DFT results

ordered Hf0.5Zr0.5O2 (Pc, no. 7), Al(Hf)–Y(Hf), polar orthorhombic phase, Hf and Zr in alternate (001) planes, charge -1, spin 1/2, about C1 symmetry, nucleus: Zr with 7 O at 2.02 to 2.33 Å, 2.33 Å from the atom with the most spin by DD-PBE0 on HSE06 geometries (remark: this charge is never the stable one; the isotropic part lacks core polarization) → axial hyperfine parameter b of ⁹¹Zr (defined by A∥ = a + 2b) -0.30 MHz
monoclinic ZrO2, Os(Zr), charge -3, spin 1/2, about C1 symmetry, nucleus: Zr with 7 O at 2.06 to 2.22 Å, 3.55 Å from the atom with the most spin by HSE06 (remark: hardly checked against measurements for such a metal; this charge is never the stable one; the isotropic part lacks core polarization) → axial hyperfine parameter b of ⁹¹Zr (defined by A∥ = a + 2b) -0.82 MHz